DFT results

Crystal & Case & Method & Remark & Result \\
\hline
a-SiO$_{2}$ (4.1 OH/nm²) & reaction MoOF4 → MoOF3* + F* at a full inhibitor layer of acetic acid (bound by AcOH + OH* → C2H3O2* + H2O; 3.4 per nm²), supercell area of 1.45 nm² & optB88-vdW//r2SCAN+rVV10 & not checked against measurements; one patch of a glass that a learned potential made; the slab has a lower form & transition-state energy (relative to the separated reactants) 0.53 eV; activation barrier (from the adsorbed state) 1.61 eV; shift of the transition-state energy by the inhibitor (inhibited less uninhibited surface, each at its best site) 0.76 eV; reaction energy (from the separated reactants to the adsorbed products) 0.39 eV \\
clean W(110) & reaction [CH3O3S]* + MoCl5 → Cl* + [CH3O3S]MoCl4* at a full inhibitor layer of methanesulfonic acid (bound by MeSO3H → CH3SO3* + ½ H2; 6.1 per nm²), less one molecule per cell,, supercell area of 1.48 nm² & r2SCAN+rVV10 & not checked against measurements; the reference layer relaxed to a lower form & transition-state energy (relative to the separated reactants) -0.18 eV; activation barrier (from the adsorbed state) 2.18 eV; reaction energy (from the separated reactants to the adsorbed products) -0.69 eV \\